Relaxed structures from a DFT study of Sc on Ga's site in GaAl7N8 (Cm)

They can include metastable forms and reference structures, such as a clean host or a free molecule. Learned potentials proposed many of the starting structures, and made any amorphous part.

A periodic cell (Al28Ga3N32Sc), relaxed in r2SCAN with forces of up to 0.22 eV/Å left:
64
Lattice="-5.0094 -6.2314 -5.3961 5.0094 -6.2314 5.3961 -5.0098 -6.2314 5.3975" pbc="T T T"
Al -5.001 -7.818 -2.662
N -4.371 -9.367 -1.814
Al -2.478 -9.355 -1.79
N -4.414 -6.231 -1.803
Al -2.509 -6.231 -1.798
Al -2.478 -3.106 -1.789
Sc -9.963 -12.463 0.006
N -6.952 -12.463 0.011
Al -5.014 -12.463 0.013
N -2.028 -12.462 0.005
Ga -5.011 -9.353 0.003
N -6.957 -9.338 0.002
N -1.894 -9.349 0.013
Al 0.014 -9.314 0.016
Al -4.993 -6.231 0.001
N -1.953 -6.231 0.002
Ga -0.001 -6.231 0.001
N -1.894 -3.113 0.013
Al 0.015 -3.148 0.015
Al -7.491 -10.878 0.933
N -4.413 -10.934 0.938
Al -2.519 -10.896 0.917
N -4.387 -7.768 0.9
Al -2.496 -7.793 0.905
N 0.624 -7.797 0.929
Al -2.496 -4.67 0.905
N 0.624 -4.665 0.929
N 0.653 -10.768 0.99
N 0.653 -1.694 0.99
N -6.896 -14.02 2.724
Al -5.001 -14.017 2.718
N -1.895 -14.028 2.71
N -6.896 -10.905 2.724
Al -5.001 -10.908 2.718
N -1.895 -10.897 2.71
Al 0.009 -10.876 2.734
Al -4.997 -7.797 2.671
N -1.884 -7.803 2.698
Al 0.012 -7.79 2.705
N -1.884 -4.659 2.698
Al 0.012 -4.672 2.705
N -4.341 -6.231 3.439
N -4.413 -15.582 3.604
Al -2.508 -15.581 3.6
N -4.374 -12.463 3.567
Al -2.478 -12.462 3.603
N -4.413 -9.343 3.604
Al -2.508 -9.344 3.6
N 0.638 -9.326 3.582
Al -2.464 -6.231 3.566
N 0.577 -6.231 3.603
Al 2.481 -6.231 3.591
N -1.888 -12.462 5.402
N -1.948 -9.355 5.398
Ga -0.002 -9.341 5.399
Al -2.495 -14.01 6.304
Al -2.495 -10.915 6.304
N 0.623 -10.926 6.297
Al -2.482 -7.815 6.329
N 0.597 -7.76 6.334
Al 2.49 -7.797 6.313
N -1.891 -14.013 8.099
N -1.891 -10.912 8.099
Al 0.012 -10.896 8.067

A periodic cell (Al28Ga3N32Sc, charge +2), relaxed in r2SCAN with forces of up to 0.36 eV/Å left:
64
Lattice="-5.0094 -6.2314 -5.3961 5.0094 -6.2314 5.3961 -5.0098 -6.2314 5.3975" pbc="T T T"
Al -5.008 -7.797 -2.63
Al -7.517 -9.36 -1.826
N -4.39 -9.315 -1.764
Al -2.524 -9.289 -1.787
N -4.401 -6.231 -1.773
Al -2.488 -6.231 -1.798
Al -2.524 -3.173 -1.786
N -7.02 -12.463 0.042
N -6.926 -9.329 -0.038
Ga -4.986 -9.325 0.044
N -1.897 -9.303 -0.009
Al 0.003 -9.304 0.004
Al -5.01 -6.231 0.039
N -1.995 -6.231 0.011
Ga -0.051 -6.231 -0.022
N -1.897 -3.16 -0.009
Al 0.003 -3.158 0.003
Sc -9.419 -12.462 0.118
Al -4.965 -12.462 0.094
Al -2.398 -10.858 0.845
N -4.316 -10.949 0.921
Al -2.527 -7.771 0.937
N 0.596 -7.786 0.879
Al -2.527 -4.692 0.937
N 0.596 -4.676 0.879
Al -7.439 -10.779 0.981
N -4.43 -7.729 1.036
N 0.694 -10.692 1.053
N 0.694 -1.77 1.053
N -6.839 -14.01 2.726
Al -4.944 -14.015 2.724
N -1.888 -14.017 2.656
N -6.839 -10.915 2.726
Al -4.944 -10.91 2.724
N -1.888 -10.907 2.656
Al -5.24 -7.853 2.734
Al 0.082 -7.892 2.655
N -1.844 -7.816 2.69
N -1.844 -4.645 2.69
Al 0.082 -4.57 2.655
Al 0.002 -10.897 2.767
Al 2.418 -6.231 3.413
N -4.42 -15.617 3.605
N -4.356 -12.462 3.569
Al -2.473 -12.462 3.568
N 0.619 -9.378 3.632
N -4.42 -9.308 3.605
Al -2.508 -9.334 3.57
Al -1.752 -6.231 3.577
N 0.422 -6.231 3.608
N 3.332 -6.231 5.074
N -1.897 -12.462 5.369
N -1.917 -9.364 5.358
Ga 0.023 -9.369 5.44
Al -2.546 -14.017 6.213
Al -2.546 -10.909 6.213
Al 2.611 -7.836 6.241
N 0.693 -7.745 6.317
N 0.579 -10.965 6.432
Al -2.429 -7.915 6.378
N -2.108 -14.107 8.017
N -2.108 -10.818 8.017
Al -0.23 -10.84 8.13
N -0.425 -12.462 9.215

A periodic cell (Al28Ga3N32Sc, charge -2), relaxed in r2SCAN with forces of up to 0.26 eV/Å left:
64
Lattice="-5.0094 -6.2314 -5.3961 5.0094 -6.2314 5.3961 -5.0098 -6.2314 5.3975" pbc="T T T"
Al -4.971 -7.79 -2.707
N -4.384 -9.359 -1.851
Al -2.488 -9.355 -1.812
Al -7.477 -9.315 -1.832
N -4.411 -6.23 -1.765
Al -2.51 -6.223 -1.797
Al -2.484 -3.11 -1.793
N -6.929 -9.345 -0.023
Ga -4.992 -9.347 -0.031
N -1.985 -9.299 0
N -1.969 -6.216 0.004
N -1.907 -3.118 0.007
Al -7.456 -10.881 0.935
N -4.414 -10.93 0.917
Al -2.508 -10.891 0.862
N 0.596 -7.876 0.858
N -4.41 -7.771 0.886
Al -2.517 -7.775 0.902
Al -2.535 -4.663 0.927
N 0.6 -4.678 0.868
N 0.661 -1.692 0.964
N 0.75 -10.775 1.092
Al 0.029 -7.829 2.646
N -6.895 -14.001 2.704
Al -4.99 -13.97 2.673
N -1.849 -13.995 2.676
N -6.864 -10.903 2.734
Al -4.986 -10.898 2.702
N -1.883 -10.894 2.681
Al 0.031 -10.882 2.747
Al -4.998 -7.809 2.652
N -1.852 -7.816 2.673
N -1.856 -4.654 2.689
Al 0.031 -4.67 2.656
N -4.249 -6.328 3.376
N -4.303 -15.431 3.5
N -4.364 -12.434 3.543
Al -2.429 -6.245 3.545
N 0.568 -6.244 3.543
Al -2.47 -12.46 3.573
N -4.408 -9.35 3.583
Al -2.502 -9.337 3.568
N 0.638 -9.33 3.61
Al 2.48 -6.209 3.569
Al -5.05 -15.787 5.248
Sc -4.973 -18.555 5.302
Ga -5.02 -12.51 5.376
N -1.909 -12.471 5.378
Al 0 -12.444 5.438
Al -5 -9.357 5.4
Ga -0.006 -9.358 5.436
N -1.955 -9.348 5.364
N 2.918 -6.254 5.382
N -1.902 -6.227 5.387
Al 0.029 -6.229 5.363
Al -2.531 -14.04 6.268
Al -2.521 -10.91 6.256
Al -2.501 -7.801 6.299
Al 2.491 -7.793 6.298
N 0.593 -7.743 6.298
N 0.584 -10.925 6.376
N -1.984 -10.898 8.028
N -1.904 -14.019 8.077
Al -0.045 -10.884 8.33

A periodic cell (Al28Ga3N32Sc, charge -2, atomic moments summing to 0.9 μB), relaxed in r2SCAN with forces of up to 0.31 eV/Å left:
64
Lattice="-5.0094 -6.2314 -5.3961 5.0094 -6.2314 5.3961 -5.0098 -6.2314 5.3975" pbc="T T T"
Al -4.975 -7.797 -2.677
N -4.372 -9.359 -1.815
Al -2.483 -9.356 -1.801
Al -7.491 -9.338 -1.828
N -4.408 -6.23 -1.763
Al -2.507 -6.231 -1.795
Al -2.483 -3.103 -1.802
N -6.948 -9.347 -0.026
Ga -5.008 -9.339 0.006
N -1.941 -9.324 0.008
Al -5.009 -6.229 0.044
N -1.969 -6.228 0.005
N -1.941 -3.135 0.006
Al -7.48 -10.891 0.921
N -4.422 -10.932 0.917
Al -2.521 -10.894 0.888
N -4.421 -7.77 0.941
Al -2.526 -7.786 0.915
N 0.593 -7.845 0.855
Al -2.527 -4.671 0.916
N 0.591 -4.616 0.855
N 0.707 -10.786 1.032
N 0.706 -1.671 1.03
Al 0.037 -7.813 2.649
N -6.878 -14.013 2.723
Al -4.988 -14.004 2.696
N -1.869 -14.013 2.682
N -6.879 -10.911 2.724
Al -4.988 -10.919 2.696
N -1.869 -10.909 2.682
Al 0.033 -10.894 2.72
N -1.843 -7.818 2.675
N -1.844 -4.642 2.675
Al 0.036 -4.646 2.65
Al -5.026 -7.797 2.781
N -4.205 -6.23 3.323
N -4.364 -12.461 3.547
Al -2.396 -6.23 3.539
N 0.567 -6.23 3.541
N -4.356 -15.518 3.552
Al -2.47 -12.461 3.573
N -4.356 -9.405 3.552
Al -2.482 -9.352 3.569
N 0.637 -9.332 3.581
Al 2.483 -6.229 3.575
Sc -5.005 -6.227 5.228
Al -5.025 -15.689 5.337
Al -5.024 -9.234 5.336
Ga -5.02 -12.462 5.38
N -1.909 -12.461 5.379
Ga 0.001 -9.353 5.402
N -1.938 -9.344 5.371
N -1.893 -6.23 5.387
Al 0.038 -6.23 5.37
N 2.857 -6.231 5.394
Al -2.529 -14.029 6.258
Al -2.531 -10.894 6.258
N 0.587 -10.921 6.339
Al -2.471 -7.8 6.316
N 0.586 -7.76 6.314
Al 2.487 -7.798 6.285
N -1.948 -14.02 8.045
N -1.948 -10.901 8.044
Al -0.017 -10.895 8.18

A periodic cell (Al28Ga3N32Sc, charge -1, atomic moments summing to 0.5 μB), relaxed in r2SCAN:
64
Lattice="-5.0094 -6.2314 -5.3961 5.0094 -6.2314 5.3961 -5.0098 -6.2314 5.3975" pbc="T T T"
Al -4.987 -7.812 -2.651
N -4.372 -9.363 -1.793
Al -2.481 -9.35 -1.785
Al -7.516 -9.349 -1.807
N -4.414 -6.231 -1.778
Al -2.512 -6.232 -1.791
Al -2.49 -3.109 -1.799
N -6.928 -12.465 0.005
N -2.07 -12.446 0.001
N -6.965 -9.342 -0.009
Ga -5.017 -9.344 0.027
N -1.903 -9.344 0.016
Al 0.01 -9.335 0.017
Al -5.003 -6.236 0.028
N -1.964 -6.235 0.01
Ga -0.008 -6.209 -0.004
N -1.936 -3.13 0.007
Al -7.511 -10.889 0.92
N -4.415 -10.936 0.932
Al -2.517 -10.898 0.914
N -4.411 -7.767 0.949
Al -2.518 -7.795 0.921
N 0.612 -7.793 0.902
Al -2.506 -4.671 0.907
N 0.607 -4.622 0.893
N 0.645 -10.789 0.97
N 0.716 -1.7 1.055
N -6.877 -14.017 2.738
Al -4.993 -14.018 2.719
N -1.889 -14.026 2.7
N -6.898 -10.913 2.717
Al -4.998 -10.919 2.705
N -1.878 -10.909 2.701
Al 0.019 -10.893 2.706
N -1.872 -7.803 2.698
Al 0.017 -7.792 2.682
N -1.866 -4.645 2.688
Al 0.02 -4.648 2.678
Al -5.028 -7.785 2.791
N -4.282 -6.176 3.396
N -4.411 -15.576 3.6
N -4.37 -12.468 3.561
Al -2.475 -12.461 3.593
N -4.367 -9.399 3.566
Al -2.491 -9.357 3.588
N 0.628 -9.332 3.564
Al -2.44 -6.218 3.558
N 0.567 -6.223 3.573
Al 2.475 -6.239 3.589
Sc -4.966 -6.336 5.335
N -1.901 -12.457 5.397
N -1.933 -9.35 5.39
Al -5.022 -9.264 5.356
Ga 0.005 -9.341 5.384
Al 0.018 -6.227 5.393
Al -2.509 -14.013 6.287
Al -2.513 -10.898 6.292
N 0.612 -10.919 6.292
Al -2.456 -7.813 6.339
N 0.592 -7.761 6.33
Al 2.491 -7.793 6.291
N -1.938 -14.019 8.072
N -1.898 -10.907 8.095
Al 0.014 -10.886 8.061

A periodic cell (Al56Ga7N64Sc), relaxed in r2SCAN:
128
Lattice="-10.0192 -6.2314 0.0014 10.0192 -6.2314 -0.0014 -0.0004 -6.2314 10.7936" pbc="T T T"
N -1.906 -9.344 0.004
Al 0.005 -9.316 0.012
N -6.962 -6.232 0.002
Al -5.03 -6.231 0.002
N 3.113 -6.232 -0.001
Al 5.024 -6.231 0.001
N -1.907 -3.12 0.004
Al 0.005 -3.148 0.013
Al -2.518 -10.897 0.911
Al 2.52 -10.878 0.925
Al -7.499 -7.818 0.926
N -4.41 -7.753 0.922
Al -2.512 -7.79 0.907
N 0.614 -7.799 0.924
Al 2.508 -7.78 0.905
N 5.613 -7.763 0.929
Al 7.501 -7.798 0.91
N -4.41 -4.709 0.922
Al -2.512 -4.673 0.907
N 0.614 -4.664 0.925
Al 2.508 -4.684 0.905
N 5.613 -4.698 0.928
N 0.645 -10.779 0.98
N 0.645 -1.685 0.98
N -1.899 -10.901 2.704
Al 0.003 -10.882 2.726
N 3.119 -10.908 2.712
N -6.9 -7.787 2.714
Al -5.005 -7.787 2.708
N -1.902 -7.794 2.7
Al 0.001 -7.788 2.702
N 3.106 -7.786 2.703
Al 5.005 -7.788 2.704
N 8.121 -7.795 2.702
Al -5.005 -4.675 2.708
N -1.902 -4.67 2.7
Al 0.001 -4.675 2.703
N 3.107 -4.677 2.702
Al 5.005 -4.674 2.704
Al 0.003 -1.582 2.726
Al -2.49 -12.463 3.598
N 0.591 -12.463 3.598
Al 2.498 -12.463 3.595
Al -7.5 -9.35 3.604
N -4.418 -9.347 3.599
Al -2.516 -9.347 3.595
N 0.624 -9.335 3.578
Al 2.519 -9.345 3.602
N 5.601 -9.347 3.598
Al 7.503 -9.348 3.593
N -4.38 -6.231 3.563
Al -2.485 -6.232 3.599
N 0.589 -6.232 3.597
Al 2.492 -6.232 3.594
N 5.632 -6.231 3.559
N 0.624 -3.129 3.578
N -1.904 -12.463 5.399
Al 0.002 -12.462 5.401
N 3.051 -12.463 5.396
Ga 5.004 -12.462 5.396
Ga -0.01 -9.35 5.398
N 3.109 -9.351 5.4
N -6.91 -9.344 5.402
Al -5.006 -9.347 5.399
N -1.963 -9.348 5.396
Al 5.014 -9.346 5.397
N 8.057 -9.346 5.395
Ga 10.01 -9.344 5.397
N -1.904 -6.231 5.401
Al 0.005 -6.231 5.394
N 3.051 -6.231 5.395
Ga 5.005 -6.231 5.395
Al -2.504 -14.016 6.303
N 0.61 -13.987 6.322
Al 2.504 -14.023 6.304
Al -7.512 -10.898 6.299
N -4.395 -10.873 6.32
Al -2.504 -10.909 6.303
N 0.61 -10.938 6.322
Al 2.505 -10.903 6.304
N 5.621 -10.872 6.319
Al 7.513 -10.908 6.301
N -4.399 -7.821 6.32
Al -2.506 -7.786 6.302
N 0.615 -7.766 6.299
Al 2.507 -7.796 6.298
N 5.624 -7.82 6.318
N 0.615 -4.696 6.298
N -1.902 -14.015 8.098
Al -0.001 -14.017 8.099
N 3.107 -14.025 8.096
N -6.899 -10.892 8.091
Al -5.004 -10.898 8.096
N -1.901 -10.911 8.098
Al 0 -10.909 8.099
N 3.107 -10.901 8.096
Al 5.006 -10.902 8.095
N 8.121 -10.909 8.094
Al -5.013 -7.792 8.096
N -1.898 -7.786 8.095
Al 0.004 -7.796 8.064
N 3.12 -7.803 8.09
Al 5.015 -7.796 8.095
Al 0.004 -4.667 8.064
N 0.661 -6.231 8.842
Al -2.485 -15.58 8.993
N 0.588 -15.581 8.995
Al 2.495 -15.578 8.989
Al -7.482 -12.463 8.957
N -4.43 -12.463 8.998
Al -2.522 -12.463 8.991
N 0.623 -12.463 8.958
Al 2.522 -12.463 8.994
N 5.589 -12.463 8.985
Al 7.489 -12.463 8.981
N -4.38 -9.345 8.956
Al -2.485 -9.347 8.993
N 0.588 -9.345 8.996
Al 2.495 -9.348 8.989
N 5.639 -9.349 8.955
N 3.058 -15.57 10.786
Ga 5.006 -15.576 10.788
Sc -9.963 -12.464 10.79
N -1.968 -12.463 10.791
Ga -0.013 -12.463 10.79
N 8.003 -12.463 10.789
N 3.058 -9.357 10.786
Ga 5.006 -9.349 10.787

A periodic cell (Al28Ga3N32Sc), relaxed in HSE06 with forces of up to 0.16 eV/Å left:
64
Lattice="-5.0094 -6.2314 -5.3961 5.0094 -6.2314 5.3961 -5.0098 -6.2314 5.3975" pbc="T T T"
Al -4.998 -7.815 -2.671
N -4.376 -9.366 -1.816
Al -2.48 -9.35 -1.79
N -4.415 -6.231 -1.801
Al -2.509 -6.231 -1.795
Al -2.48 -3.112 -1.79
Sc -9.952 -12.462 0.005
N -6.948 -12.462 0.01
Al -5.004 -12.463 0.011
N -1.998 -12.463 0.005
Ga -5.01 -9.354 0.003
N -1.898 -9.352 0.01
N -6.956 -9.339 0
Al 0.011 -9.325 0.019
Al -4.999 -6.231 0.003
N -1.958 -6.231 0.008
Ga -0.006 -6.231 0.003
N -1.898 -3.11 0.01
Al 0.011 -3.137 0.02
Al -7.487 -10.88 0.933
N -4.409 -10.933 0.94
Al -2.513 -10.901 0.915
N -4.389 -7.768 0.903
Al -2.497 -7.798 0.907
N 0.622 -7.801 0.921
Al -2.497 -4.664 0.907
N 0.622 -4.661 0.92
N 0.653 -10.791 0.977
N 0.653 -1.671 0.977
N -6.896 -14.017 2.724
Al -5 -14.021 2.72
N -1.894 -14.025 2.709
N -6.896 -10.908 2.724
Al -5 -10.904 2.72
N -1.894 -10.9 2.709
Al 0.012 -10.879 2.725
Al -5.001 -7.791 2.675
N -1.887 -7.802 2.7
Al 0.01 -7.79 2.698
N -1.887 -4.66 2.7
Al 0.01 -4.672 2.698
N -4.347 -6.231 3.462
N -4.413 -15.587 3.608
Al -2.508 -15.579 3.597
N -4.376 -12.462 3.569
Al -2.477 -12.462 3.604
N -4.414 -9.338 3.608
Al -2.508 -9.345 3.597
N 0.633 -9.328 3.58
Al -2.466 -6.231 3.568
N 0.577 -6.231 3.597
Al 2.482 -6.231 3.597
N -1.894 -12.462 5.404
N -1.947 -9.355 5.396
Ga -0.001 -9.339 5.399
Al -2.495 -14.012 6.305
Al -2.495 -10.912 6.305
N 0.62 -10.925 6.299
Al -2.478 -7.813 6.328
N 0.601 -7.761 6.336
Al 2.496 -7.793 6.312
N -1.897 -14.015 8.103
N -1.897 -10.91 8.103
Al 0.009 -10.903 8.071

A periodic cell (Al28Ga3N32Sc, charge -1, net moment 1 μB), relaxed in HSE06 with forces of up to 0.10 eV/Å left:
64
Lattice="-5.0094 -6.2314 -5.3961 5.0094 -6.2314 5.3961 -5.0098 -6.2314 5.3975" pbc="T T T"
Al -4.986 -7.814 -2.65
N -4.372 -9.365 -1.789
Al -2.478 -9.352 -1.783
Al -7.512 -9.348 -1.81
N -4.411 -6.23 -1.781
Al -2.509 -6.232 -1.792
Al -2.487 -3.106 -1.799
N -6.938 -12.465 0.004
Al -5 -12.459 -0.001
N -2.068 -12.441 0.006
N -6.965 -9.343 -0.009
Ga -5.018 -9.342 0.029
N -1.904 -9.344 0.017
Al 0.009 -9.337 0.014
Al -5.004 -6.238 0.023
N -1.962 -6.236 0.01
Ga -0.007 -6.208 -0.003
N -1.936 -3.129 0.006
Al -7.513 -10.889 0.92
N -4.421 -10.936 0.931
Al -2.523 -10.893 0.917
N -4.412 -7.766 0.947
Al -2.518 -7.795 0.921
N 0.611 -7.794 0.9
Al -2.502 -4.67 0.906
N 0.608 -4.622 0.895
N 0.639 -10.799 0.964
N 0.714 -1.694 1.052
N -6.878 -14.019 2.739
Al -4.992 -14.02 2.717
N -1.89 -14.023 2.698
N -6.902 -10.911 2.717
Al -5 -10.917 2.708
N -1.88 -10.908 2.701
Al 0.019 -10.893 2.705
N -1.871 -7.805 2.697
Al 0.019 -7.788 2.683
Al 0.022 -4.651 2.68
N -1.866 -4.646 2.687
Al -5.026 -7.783 2.789
N -4.285 -6.176 3.405
N -4.407 -15.577 3.598
N -4.372 -12.468 3.562
Al -2.473 -12.46 3.594
N -4.37 -9.395 3.571
Al -2.493 -9.355 3.588
N 0.628 -9.332 3.565
Al -2.438 -6.219 3.555
N 0.573 -6.223 3.58
Al 2.48 -6.24 3.592
Sc -4.972 -6.343 5.331
N -1.902 -12.457 5.396
N -1.932 -9.352 5.39
Al -5.023 -9.265 5.361
Ga 0.006 -9.341 5.385
Al -2.508 -14.013 6.286
Al -2.512 -10.9 6.292
N 0.613 -10.92 6.289
Al -2.455 -7.814 6.339
N 0.596 -7.76 6.328
Al 2.496 -7.791 6.289
N -1.937 -14.019 8.071
N -1.899 -10.908 8.095
Al 0.015 -10.888 8.06

A periodic cell (Al28Ga3N32Sc, charge +1, net moment 1 μB), relaxed in HSE06 with forces of up to 0.14 eV/Å left:
64
Lattice="-5.0094 -6.2314 -5.3961 5.0094 -6.2314 5.3961 -5.0098 -6.2314 5.3975" pbc="T T T"
Al -5.007 -7.802 -2.666
N -4.379 -9.352 -1.81
Al -2.487 -9.34 -1.779
N -4.414 -6.231 -1.793
Al -2.51 -6.231 -1.788
Al -2.487 -3.121 -1.779
N -6.972 -12.462 0.013
Al -5.008 -12.463 0.024
Ga -5.015 -9.366 0.004
N -1.901 -9.351 0.016
N -6.957 -9.339 0.01
Al 0.001 -9.319 0.028
Al -5.006 -6.231 0
N -1.954 -6.231 0.014
Ga -0.005 -6.231 0.012
N -1.901 -3.111 0.016
Al 0.001 -3.143 0.028
Al -7.492 -10.875 0.945
N -4.405 -10.936 0.943
Al -2.503 -10.903 0.921
N -4.383 -7.759 0.915
Al -2.485 -7.796 0.908
N 0.62 -7.804 0.933
Al -2.485 -4.665 0.908
N 0.62 -4.658 0.932
N 0.64 -10.808 0.97
N 0.64 -1.653 0.97
N -6.896 -14.016 2.728
Al -4.999 -14.01 2.726
N -1.898 -14.024 2.715
N -6.896 -10.909 2.728
Al -4.999 -10.915 2.726
N -1.898 -10.901 2.716
Al 0.002 -10.891 2.73
Al -5.044 -7.874 2.651
N -1.881 -7.809 2.702
Al 0.019 -7.799 2.707
N -1.882 -4.652 2.702
Al 0.019 -4.662 2.707
N -4.301 -6.231 3.317
N -4.414 -15.583 3.62
Al -2.505 -15.572 3.605
N -4.377 -12.462 3.581
Al -2.479 -12.462 3.61
Al -2.505 -9.352 3.605
N -4.414 -9.342 3.62
N 0.631 -9.341 3.586
Al -2.362 -6.231 3.565
N 0.565 -6.231 3.61
Al 2.467 -6.231 3.601
N -1.895 -12.462 5.412
N -1.947 -9.354 5.407
Ga -0.005 -9.327 5.4
Sc -4.918 -6.231 5.366
N 3.039 -6.231 5.394
Al -2.503 -14.01 6.305
Al -2.503 -10.915 6.305
N 0.626 -10.935 6.311
Al -2.482 -7.818 6.341
N 0.605 -7.757 6.34
Al 2.507 -7.791 6.317
Al -0.034 -10.82 8.047
N -1.909 -14.017 8.111
N -1.909 -10.908 8.111

A periodic cell (Al28Ga3N32Sc, charge +2), relaxed in HSE06 with forces of up to 0.14 eV/Å left:
64
Lattice="-5.0094 -6.2314 -5.3961 5.0094 -6.2314 5.3961 -5.0098 -6.2314 5.3975" pbc="T T T"
Al -5.007 -7.796 -2.633
Al -7.515 -9.361 -1.826
N -4.391 -9.312 -1.759
Al -2.524 -9.288 -1.787
N -4.401 -6.231 -1.774
Al -2.489 -6.231 -1.8
Al -2.524 -3.174 -1.787
N -7.032 -12.463 0.033
N -6.923 -9.331 -0.039
Ga -4.986 -9.325 0.047
N -1.899 -9.308 -0.008
Al 0.003 -9.312 0.004
Al -5.009 -6.231 0.039
N -1.993 -6.231 0.008
Ga -0.049 -6.231 -0.019
N -1.899 -3.154 -0.008
Al 0.003 -3.15 0.004
Sc -9.429 -12.462 0.127
Al -4.972 -12.463 0.097
Al -2.403 -10.86 0.847
N -4.319 -10.949 0.92
Al -2.525 -7.771 0.933
N 0.596 -7.79 0.875
Al -2.525 -4.691 0.933
N 0.596 -4.672 0.875
Al -7.44 -10.781 0.979
N 0.692 -10.707 1.045
N -4.43 -7.729 1.036
N 0.692 -1.755 1.045
N -6.839 -14.01 2.724
Al -4.944 -14.016 2.725
N -1.891 -14.017 2.655
N -6.839 -10.914 2.724
Al -4.944 -10.909 2.725
N -1.891 -10.908 2.655
Al -5.238 -7.851 2.737
Al 0.085 -7.897 2.653
N -1.842 -7.817 2.687
N -1.842 -4.645 2.687
Al 0.085 -4.565 2.653
Al 0.003 -10.898 2.763
Al 2.419 -6.231 3.42
N -4.418 -15.619 3.605
N -4.357 -12.463 3.572
Al -2.472 -12.462 3.571
N 0.618 -9.382 3.637
N -4.418 -9.306 3.605
Al -2.506 -9.332 3.57
Al -1.753 -6.231 3.572
N 0.412 -6.231 3.608
N 3.348 -6.231 5.069
N -1.897 -12.462 5.372
N -1.914 -9.362 5.357
Ga 0.023 -9.368 5.443
Al -2.544 -14.019 6.212
Al -2.544 -10.906 6.213
Al 2.607 -7.834 6.243
N 0.691 -7.745 6.316
N 0.579 -10.964 6.432
Al -2.431 -7.912 6.375
N -2.106 -14.105 8.018
N -2.106 -10.82 8.018
Al -0.229 -10.843 8.133
N -0.418 -12.462 9.233

A periodic cell (Al28Ga3N32Sc, charge -2, net moment 2 μB), relaxed in HSE06:
64
Lattice="-5.0094 -6.2314 -5.3961 5.0094 -6.2314 5.3961 -5.0098 -6.2314 5.3975" pbc="T T T"
Al -4.974 -7.793 -2.685
N -4.378 -9.356 -1.816
Al -2.487 -9.353 -1.803
Al -7.493 -9.338 -1.828
N -4.407 -6.23 -1.765
Al -2.507 -6.23 -1.793
Al -2.487 -3.106 -1.803
N -6.947 -9.346 -0.026
Ga -5.008 -9.338 0.004
N -1.941 -9.326 0.004
Al -5.008 -6.23 0.041
N -1.967 -6.23 0.008
N -1.941 -3.134 0.004
Al -7.479 -10.891 0.922
N -4.421 -10.927 0.918
Al -2.519 -10.896 0.886
N -4.422 -7.772 0.935
Al -2.527 -7.788 0.915
N 0.592 -7.837 0.857
Al -2.527 -4.671 0.915
N 0.592 -4.622 0.856
N 0.707 -10.795 1.021
N 0.707 -1.664 1.021
Al 0.034 -7.814 2.65
Al 0.034 -4.646 2.65
N -6.877 -14.011 2.725
Al -4.986 -14.007 2.699
N -1.87 -14.014 2.681
N -6.877 -10.911 2.725
Al -4.986 -10.915 2.698
N -1.87 -10.908 2.681
Al 0.036 -10.898 2.712
N -1.846 -7.818 2.676
N -1.846 -4.642 2.676
Al -5.024 -7.791 2.776
N -4.214 -6.23 3.346
N -4.365 -12.461 3.548
Al -2.399 -6.23 3.541
N 0.565 -6.23 3.542
N -4.36 -15.526 3.556
Al -2.468 -12.461 3.573
N -4.36 -9.396 3.556
Al -2.484 -9.353 3.568
N 0.632 -9.335 3.58
Al 2.477 -6.229 3.573
Sc -4.999 -6.229 5.244
Al -5.024 -15.685 5.344
Al -5.024 -9.237 5.344
Ga -5.021 -12.461 5.38
N -1.91 -12.461 5.38
Ga 0.001 -9.353 5.4
N -1.938 -9.345 5.37
N -1.891 -6.23 5.388
Al 0.043 -6.23 5.373
N 2.878 -6.23 5.389
Al -2.53 -14.028 6.26
Al -2.53 -10.894 6.26
N 0.587 -10.919 6.331
Al -2.47 -7.799 6.317
N 0.588 -7.763 6.314
Al 2.49 -7.795 6.283
N -1.948 -14.022 8.047
N -1.948 -10.9 8.047
Al -0.015 -10.9 8.172

A periodic cell (Al28Ga3N32Sc), relaxed in DD-RSH-CAM:
64
Lattice="-5.0094 -6.2314 -5.3961 5.0094 -6.2314 5.3961 -5.0098 -6.2314 5.3975" pbc="T T T"
Al -4.997 -7.818 -2.667
N -4.372 -9.366 -1.816
Al -2.477 -9.354 -1.79
N -4.414 -6.231 -1.803
Al -2.508 -6.231 -1.798
Al -2.477 -3.108 -1.79
Sc -9.957 -12.462 0.004
N -6.953 -12.462 0.011
Al -5.009 -12.462 0.015
N -2.009 -12.462 0.006
Ga -5.009 -9.353 0.002
N -6.956 -9.338 0.003
N -1.897 -9.35 0.013
Al 0.015 -9.319 0.018
Al -4.994 -6.231 0.002
N -1.954 -6.231 0.004
Ga 0 -6.231 0.001
N -1.897 -3.112 0.013
Al 0.015 -3.143 0.018
Al -7.493 -10.878 0.932
N -4.411 -10.933 0.938
Al -2.518 -10.9 0.917
N -4.389 -7.767 0.903
Al -2.498 -7.792 0.907
N 0.621 -7.799 0.927
Al -2.498 -4.67 0.907
N 0.621 -4.663 0.927
N 0.649 -10.784 0.981
N 0.649 -1.678 0.981
N -6.896 -14.02 2.723
Al -5 -14.017 2.717
N -1.894 -14.027 2.71
N -6.896 -10.905 2.723
Al -5 -10.908 2.717
N -1.894 -10.897 2.71
Al 0.012 -10.876 2.729
Al -4.997 -7.792 2.673
N -1.885 -7.802 2.699
Al 0.012 -7.791 2.703
N -1.885 -4.66 2.699
Al 0.011 -4.672 2.703
N -4.346 -6.231 3.457
N -4.414 -15.583 3.604
Al -2.508 -15.581 3.6
N -4.374 -12.463 3.566
Al -2.476 -12.462 3.602
N -4.414 -9.342 3.604
Al -2.508 -9.344 3.6
N 0.637 -9.327 3.58
Al -2.466 -6.231 3.567
N 0.578 -6.231 3.602
Al 2.482 -6.231 3.595
N -1.891 -12.462 5.403
N -1.947 -9.355 5.399
Ga 0 -9.341 5.398
Al -2.497 -14.012 6.304
Al -2.497 -10.913 6.304
N 0.62 -10.926 6.299
Al -2.484 -7.816 6.328
N 0.598 -7.76 6.334
Al 2.492 -7.793 6.313
N -1.894 -14.014 8.1
N -1.894 -10.911 8.1
Al 0.012 -10.902 8.07
